Formula & Case & Theory & Remark & Net s spin on the atom (in its PAW sphere) [electrons] & Net p spin on the atom (in its PAW sphere) [electrons] & Net d spin on the atom (in its PAW sphere) [electrons] \\
\hline
amorphous InGaZnO4 & Zn atom (neighbours O at 1.89, 1.91, 1.91 and 2.47 Å; nearest metal Ga at 2.92 Å; 4.52 Å from the defect) at an O vacancy holding one H (charge 0; as H on metal; the missing O was bonded to 3 In and 1 Zn; nearest metals Zn at 1.8 Å, In at 2.2 Å, In at 2.4 Å, In at 2.6 Å and Zn at 3.0 Å) & r2SCAN & a learned potential made the glass; it may ionize in a larger cell; this form is never the stable one in HSE06 & 0.003 & 0.009 & 0.010 \\